Computed values

Formula & Symmetry & Functional & Result & experimental value \\
\hline
CsTlSe & P6$_{3}$mc, #186 & r2SCAN meta-GGA & net moment 0.0 μB per atom & - \\
mercury(II) iodide (HgI$_{2}$) & P$\bar{3}$m1, #164 & r2SCAN+rVV10 & density-of-states mass of the electrons 1.66 mₑ; electron mass in the lightest direction 0.42 mₑ; electron mass in the heaviest direction 0.65 mₑ; electrons' distance to the next band at their edge 3.80 eV; density-of-states mass of the holes 3.31 mₑ; hole mass in the lightest direction 0.59 mₑ & HgI2 (phase not stated): electron mass 0.37 m_e (single crystal, in the basal plane, 1.2 K, cyclotron resonance), hole mass 1.025 m_e (in the basal plane, polaron mass, at 5 K or lower, cyclotron resonance) \\